Computed values

Al substituting for In in InGa3BP5 (space group R3m) (1 in 7) was studied in r²SCAN, where its calculated maximum gap around the Fermi energy equals 0.556 eV and its calculated HOMO-LUMO energy gap ΔE_HL equals 0.556 eV.